Computed values

Compound	Case	Functional	Result
SiFCH3 adsorbed on Co/Si-terminated CoSi2(110)	-	rev-vdW-DF2	shortest Si–Co bond length between adsorbate and surface 2.22 Å; shortest bond between an Si atom of the adsorbate and an Si atom of the surface 2.40 Å; d(C–H) in the adsorbate 1.10 Å; d(C–Si) in the adsorbate 1.87 Å; d(Si–F) in the adsorbate 1.63 Å
SiHCl₃ adsorbed at Co/Si-terminated CoSi(100) with 0.6 nm⁻² of pre-adsorbed iPr-dad	1.56 nm² cell, iPr-dad: 1,4-diisopropyl-1,4-diazabutadiene	rev-vdW-DF2	shortest Si–Co bond length between adsorbate and surface 2.19 Å; shortest H–Co bond length between adsorbate and surface 1.51 Å; shortest Cl–Co bond length between adsorbate and surface 2.36 Å; r_max(Cl–Si), adsorbate-internal bonds 2.27 Å; d(Si–H) in the adsorbate 1.88 Å